Simulation summary

- Pb4 S1 Se3 (Pm-3m): HSE06@PBE calculated bandgap energy 0.68 eV
- Br4 Fe1 Mn1, freestanding sheet, uniaxial strain of +4% in the sheet plane, transverse to the shortest primitive vector: LDA (remark: doubtful: it includes the strain energy of another functional's geometry) strain energy per atom 13.09 meV/atom